Simulation summary

In the lab, unstrained BP (F-43m) shows a band gap of 2.0 eV (298 K). With HSE, we obtain for zincblende boron phosphide (ε_biax = -2.4% in the (111) plane) a calculated band-gap energy of 1.85 eV.
Calculations on Sc₃Zn₂Cd [P4/mmm] with SevenNet-0 (machine-learned potential) yield an incompressibility of 69 GPa.
Calculations on SrPdCuGe2 [I-4m2] (at 12 GPa) with HSE yield a softest optical mode frequency at q = 0 (negative if unstable) of 63.44 cm-1.
With GGA-PBEsol, we obtain for SbGa3N3As [Cm] an incompressibility of 115 GPa.
Calculations on ZnMg3SeS3 [Pmm2] with HSE yield a calculated band-gap energy of 3.61 eV.
Calculations on GaAlN2 [P4/mmm] (-1.5% uniaxial strain along [100]) with PET-MAD-S 1.6+D3(BJ) (machine-learned potential) yield an isotropic average of the lattice thermal conductivity tensor at 300 K of 26.06 W/(m K), a κ_ph(300 K) perpendicular to the c axis of 27.93 W/(m K), a lattice thermal conductivity parallel to c (300 K) of 22.31 W/(m K) and an average lattice thermal conductivity of the isotopically pure crystal at 300 K of 26.27 W/(m K).
With GGA-PBEsol, we obtain for ZnIn2SnO6 [R3] (+2.4% uniaxial strain along [0001], other dimensions held) an energy relative to the unstrained structure of 4.350 meV per atom and an applied uniaxial stress (σ > 0 for tension) of 4.747 GPa.
With GGA-PBEsol, we obtain for Zr4CoAg [P4/mmm] a net magnetic moment μ of 0.09 μB/atom.